compound	space group	case	functional	result	measured
ReSe4W	Cm	under biaxial strain of +1.6% in the (100) plane	GGA-PBEsol	electronic density of states near the Fermi level (within about 0.2 eV) 0.424 states/eV per atom	-
TiW	Cmmm	-	GGA-PBE	lowest optical phonon frequency at Γ (imaginary shown as negative) 145.9 cm⁻¹	-
Mo2ReTe8W	Pmm2	-	PBEsol+SOC	electronic density of states near the Fermi level (within about 0.4 eV) 0.249 states/eV per atom	-
GaAlN2	P3m1	+2% uniaxial strain along [1-100], other dimensions held	HSE06@PBE	calculated lowest direct band-gap energy E_dir 3.684 eV	-
SZn	P3m1	-	vdW-DF-cx	calculated lowest direct band-gap energy E_dir 2.356 eV	SZn (β, zincblende, F-43m): band gap = 3.84 eV
F3ISn2	Cmcm	under uniaxial strain of -0.5% in the [100] direction	GGA-PBEsol	electron band mass 0.37 m_0	-
CdPbSeTe	R3m	-	LDA	E_form -0.41 eV/atom	-
H6Li2O10SSe	P1	-	PBE0@PBE	calculated E_g 6.97 eV	-